Simulation summary

Formula	Symmetry	Functional	Remark	net magnetization [Bohr magnetons per atom]	experiment
monoclinic europium(III) tungstate (Eu2W3O12)	C2/c	B3LYP	-	0.71	-
monoclinic EuGeKS4	P21	RPBE	-	0.86	-
spinel MnFe2O4	Fd-3m	r2SCANh	-	0.71	saturation moment per atom 0.714 μB (spinel)
1T-vanadium diselenide	-	AM05	it relaxed far from the starting structure	0.13	-
Co2TiGa	Fm-3m	RPBE	-	0.25	saturation moment per atom 0.2 μB (L2_1)
B2 TiCo	Pm-3m	DFT (LDA)	-	0.00	-
awaruite (FeNi3)	-	PBE0	-	1.52	saturation moment per atom 1.2 μB (Cu3Au type, ordered, approximate)
tetragonal Ba2Cl2Cu3O4	I4/mmm	revPBE	-	0.07	-
iseite (Mn2Mo3O8)	-	MS2	-	0.00	-
spinel CuRh2S4	Fd-3m	AM05	-	0.00	-
rutile iron(II) fluoride	P42/mnm	optB88-vdW	in its own antiferromagnetic order	0.00	FeF2 (amorphous): saturation moment per atom 1.3 μB (film, approximate; saturated at high field, below 21 K, magnetization)
cubic La3S4	I-43d	revPBE+D3	-	0.00	-